Calculated properties

| crystal | symmetry | system | functional | electron affinity [eV] |
|---|---|---|---|---|
| monoclinic MgCd4Se2Te3(010) slab | Cm, No. 8 | 4.5 Å film | r2SCAN+rVV10 | 3.40 |